First-principles data

a free-standing (001) film of 3 cation layers cut from polar orthorhombic (Pca21) Hf0.5Zr0.5O2, polar axis c, Hf and Zr in alternate planes, with 2 H2O taken up on each face and 1 × (H⁺ taken off on the positive face and H⁺ added on the negative face) per 26 Å² cell
functional: r²SCAN+rVV10
remark: not checked against measurements; sensitive to the arrangement of H
vacuum level at the polarization's positive face minus that at its negative face: 0.46 eV
change in ionisation energy from the bare film (from the bulk band edge, mean of both faces): -1.59 eV

freestanding (011)-oriented HfO2 thin film 6 cation layers thick, cut from the ferroelectric orthorhombic Pca2_1 phase, polarization along c, 1 OH⁻ adsorbed on the positive surface and 1 H⁺ on the negative surface per 37 Å² cell
functional: LDA on r²SCAN+rVV10 geometries
remark: not checked against measurements; sensitive to the arrangement of H
vacuum level at the polarization's positive face minus that at its negative face: 0.99 eV

freestanding (101)-oriented ZrO2 thin film 8 cation layers thick, cut from the ferroelectric orthorhombic Pca2_1 phase, polarization along c, NH3 adsorbed on both sides, 3 per side per 37 Å² surface cell
functional: LDA on r²SCAN+rVV10 geometries
remark: not checked against measurements; it may have no barrier to the lower form; sensitive to the arrangement of H; only metastable
vacuum level at the polarization's positive face minus that at its negative face: -1.75 eV